InN$_{12}$Si$_{6}$Ta$_{3}$ (space group P$\bar{6}$2m, #189) by r²SCAN+rVV10 → mass density 6.06 g/cm3, formation energy ΔE$_{cp}$ relative to the most competing phases 132 meV/atom, E$_{coh}$ per atom 6.34 eV per atom, total DOS at the Fermi energy 0.17 per eV per atom
C$_{9}$Cs (space group P6$_{3}$/mmc, #194) by DFT-r2SCAN → mass density 2.81 g/cm3, formation energy ΔE$_{cp}$ relative to the most competing phases 17 meV/atom, E$_{coh}$ per atom 6.98 eV per atom, total DOS at the Fermi energy 0.24 per eV per atom
Ca$_{3}$Li$_{4}$N$_{6}$Si$_{2}$ (space group C2/c, #15) by r²SCAN+rVV10 → mass density 2.91 g/cm3, formation energy ΔE$_{cp}$ relative to the most competing phases 13 meV/atom, E$_{coh}$ per atom 4.63 eV per atom
Hf29TiO32N18 (space group Cm) by DFT-r2SCAN → mass density 8.98 g/cm3, formation energy ΔE$_{cp}$ relative to the most competing phases 31 meV/atom, E$_{coh}$ per atom 7.60 eV per atom
YSi (space group Cmcm) by r²SCAN+rVV10 → mass density 4.40 g/cm3, formation energy ΔE$_{cp}$ relative to the most competing phases 40 meV/atom, E$_{coh}$ per atom 5.46 eV per atom, total DOS at the Fermi energy 0.45 per eV per atom; vs experimental value: YSi (BCr type, Cmcm): density = 4.54 g/cm³
NiSn$_{4}$ (space group P3$_{1}$21, #152) by DFT-r2SCAN → mass density 7.73 g/cm3, formation energy ΔE$_{cp}$ relative to the most competing phases 120 meV/atom, E$_{coh}$ per atom 3.50 eV per atom, total DOS at the Fermi energy 0.40 per eV per atom
Ru$_{4}$SiZr$_{5}$ (space group P4/mmm, #123) by DFT-r2SCAN → mass density 8.47 g/cm3, formation energy ΔE$_{cp}$ relative to the most competing phases 171 meV/atom, E$_{coh}$ per atom 6.44 eV per atom, total DOS at the Fermi energy 0.65 per eV per atom
Cu$_{3}$NiTe$_{8}$ (space group P$\bar{3}$m1, #164) by r²SCAN+rVV10 → mass density 7.64 g/cm3, formation energy ΔE$_{cp}$ relative to the most competing phases 34 meV/atom, E$_{coh}$ per atom 3.17 eV per atom, total DOS at the Fermi energy 0.57 per eV per atom
Co$_{2}$SiZn (space group P4/mmm, #123) by DFT-r2SCAN → mass density 8.05 g/cm3, E$_{coh}$ per atom 4.17 eV per atom, total DOS at the Fermi energy 0.242 per eV per atom
Hf$_{4}$N$_{4}$SbTe (space group P$\bar{3}$m1, #164) by DFT-r2SCAN → mass density 10.34 g/cm3, formation energy ΔE$_{cp}$ relative to the most competing phases 42 meV/atom, E$_{coh}$ per atom 6.49 eV per atom, total DOS at the Fermi energy 0.15 per eV per atom
Cu$_{6}$O$_{8}$Pt (space group C2/m, #12) by DFT-r2SCAN → mass density 6.43 g/cm3, formation energy ΔE$_{cp}$ relative to the most competing phases 50 meV/atom, E$_{coh}$ per atom 4.14 eV per atom
Pt$_{3}$Rh$_{6}$Se$_{16}$ (space group P2/m, #10) by r²SCAN+rVV10 → mass density 7.84 g/cm3, formation energy ΔE$_{cp}$ relative to the most competing phases 123 meV/atom, E$_{coh}$ per atom 4.23 eV per atom, total DOS at the Fermi energy 0.46 per eV per atom